Computed values

compound; symmetry; system; method; remark; interaction energy of the pair (negative for attraction) [eV]
InZn7S8; Cm, No. 8; short dopant–dopant distance; DFT-PBE; doubtful: it includes the strain energy of another functional's geometry; -0.282